Computed values

* CaCu [Cmcm], on the lattice of SrCu: DFT-PBEsol intrinsic resistivity at 300 K 11 μΩ·cm
* GaAl3PAs3 [Amm2], (001) plane strained biaxially by -3%: DFT-r2SCAN energy difference ΔE with respect to the unstrained lattice 16.96 meV per atom, mean in-plane stress σ∥ (positive = tensile) -4.185 GPa
* CuPt4 [I4/m], (001) plane strained biaxially by -0.8%: DFT-r2SCAN wavenumber of the lowest-lying optical phonon at the Brillouin zone centre (negative if imaginary) 100.7 1/cm
* Na2PbSb2 [Ibam]: DFT-HSE06 computed bandgap 0.0 eV
* ScIn2N3 [Imm2]: DFT-PBEsol wavenumber of the lowest-lying optical phonon at the Brillouin zone centre (negative if imaginary) 105.0 1/cm
* PdB [Cmcm]: DFT-r2SCAN V/N 10 A^3/atom
* Ba2Zn2PSbF2 [P4mm]: DFT-r2SCAN (remark: doubtful) wavenumber of the lowest-lying optical phonon at the Brillouin zone centre (negative if imaginary) -64.44 1/cm
* Fr2SnCl4 [I4/mmm]: DFT-PBEsol harmonic mean of the directional hole effective masses 0.195 m_e, Voigt–Reuss–Hill shear modulus 7.08 GPa, Hill Young's modulus EH 18.90 GPa, elastic modulus C11 42.41 GPa, elastic modulus C12 5.56 GPa
* TiAg3 [P6_3/mmc]: DFT-r2SCAN magnetization M 0.4 μB per atom
* ordered Cd0.6Hg0.4S [R3m]: DFT-r2SCAN (remark: without LO-TO splitting) highest optical phonon frequency at Γ 293 1/cm
* Be2Zn2S3Te [Amm2], under 4 GPa pressure: DFT-HSE06 computed minimum direct band gap 2.644 eV
* Rb5AgO2Te [P4/mmm]: DFT-HSE06 computed bandgap 2.4 eV